First-principles data

- InGaZnO$_4$ quenched into the amorphous state at 3 K ps⁻¹, O atom (bonded to 2 In and 2 Ga; to 2 In and 1 Ga without the defect; 3.41 Å from the defect) at interstitial H (charge -1; as a hydroxyl; nearest metals Ga at 2.4 Å, In at 2.5 Å, Zn at 2.6 Å, In at 2.6 Å and Ga at 3.5 Å): LAK on r2SCAN geometries (remark: such values missed their lab check; a learned potential made the glass; metals trap two of the electrons, and in HSE06 such forms are almost never as stable as charge +1; includes a lasting rearrangement of the glass) ¹⁷O C_Q -1.49 MHz